compound, space group, case, theory, remark, result
wurtzite gallium(III) nitride, P6₃mc, "complex formed by a missing Ga atom and In on the Ga site (v_Ga–In_Ga), charge 0, spin 3/2, about Cs symmetry, nucleus: Ga with 4 N at 1.93 to 1.94 Å, 3.91 Å from the atom with the most spin, mean of 2 alike", DFT-HSE06, the isotropic part lacks core polarization, Fermi contact term for ⁶⁹Ga -31.7 MHz; dipolar hyperfine coupling T(⁶⁹Ga) (A∥ = A_iso + 2T) 1.27 MHz
bare AlN(10-10), -, "ordered monolayer of the thiol C2H6S (R-SH → RS* + H*, R = ethyl, H* on a surface anion), 2.59 molecules per nm², 2 per cell", optB88-vdW on rev-vdW-DF2 geometries, not checked against measurements, "ΔE_rxn per molecule (vs uncoated surface + gas, negative if favourable) -3.21 eV"
aqueous-phase attack of the HF₂⁻ ion that cleaves the Si–N bond of Si(NH₂)₂F-NHSiH₃ (a cluster representing silicon nitride), -, "6 further explicit waters, etchant at 1 mol/L, associative path", PBE0-D3(BJ)/SMD//B3LYP-D4, "this method missed its lab check; the change with temperature is unreliable; probably overstates the barrier, as another protonated group would leave first; another path, with a much lower barrier, may be taken instead; ωB97M-V's Si-N barriers are far below those from measured etch rates", common logarithm of the transition-state theory (TST) rate per bond per second in 1 molar etchant at 80 °C 4.3
"Zn-substituted γ-InSe (R3m, 2% Zn on the In site, 3.4×10²⁰ cm⁻³)", -, "bulk layered crystal, periodic array of neutral dopants, site beside 3 Se and 1 In (in its layer's lower half, along z), at the undoped r2SCAN+rVV10 lattice, site symmetry 3m, no spin-orbit coupling", TASK on r2SCAN+rVV10 geometries, "the same calculation in HSE06 missed its lab check; another form is close in energy, and other methods may prefer it", c-axis optical effective mass of the pure host with the Fermi level rigidly shifted to give the same hole density 0.238 m0; hole optical effective mass perpendicular to c from the rigid bands of the pristine host at equal carrier density 1.33 m0